First-principles data

At the DFT-PBEsol level, Cu2AgSbSe4 (space group I-42m, #121) shows a lowest optical phonon frequency at Γ (imaginary shown as negative) of 33.25 1/cm, a κ_l,avg (300 K) of 1.634 W/m-K, a phonon thermal conductivity perpendicular to the c-axis at 300 K of 1.774 W/m-K, a lattice thermal conductivity in the c direction at 300 K of 1.355 W/m-K and a directionally averaged lattice thermal conductivity at 300 K without isotope scattering of 1.640 W/m-K.
According to PET-OMAD-S (machine-learned potential), ZnHg3SeTe3 (space group Pmm2, #25) (+2.4% (001) biaxial strain) has a lowest optical phonon frequency at Γ (imaginary shown as negative) of 20.78 1/cm.